Computed values

formula  symmetry  method  remark  energy of mixing from BeSe and BeO in the F-43m structure [meV/atom]
Be4Se3O  No. 215  WC  doubtful: it includes the strain energy of another functional's geometry  252.9